Computed values

## BP (F-43m, cubic), tensile loading in the [111] direction, uniaxial stress state
RPBE results
remark: the same calculation in r2SCAN missed its lab check
theoretical tensile strength, taken at the first true-stress peak: 33.2 GPa

## IrSi (Pnma, orthorhombic), structure type MnP, lattice parameters b < a < c, [001] tensile test under uniaxial stress conditions
PBEsol results
remark: the same calculation in r2SCAN missed its lab check
theoretical tensile strength, taken at the first true-stress peak: 24.5 GPa